* adsorbate-free Al (111) facet, C atom (in C3NiO3; bonded to O and Ni; one of 3 alike) of the adsorbed product of the step Ni(CO)4 → Ni(CO)3* + CO*, surface coverage 0.91 nm⁻²: r2SCAN+rVV10 (remark: the product may have lower forms) interatomic distance between bonded C and O atoms 1.15 angstrom, interatomic distance between bonded C and Ni atoms 1.78 angstrom, Δz above the uppermost heavy atom of the adsorbate-free surface 2.8 angstrom
* (2×2)-O_fcc/Ir(111) at θ_O = 0.25, C atom (bonded to O and Co; one of 4 alike) of intact adsorbed dicobalt hexacarbonyl tert-butylacetylene, surface coverage 0.98 nm⁻²: r2SCAN+rVV10 (remark: at best metastable, as a reacted form is lower) interatomic distance between bonded C and O atoms 1.14 angstrom, interatomic distance between bonded C and Co atoms 1.78 angstrom, Δz above the uppermost heavy atom of the adsorbate-free surface 4.1 angstrom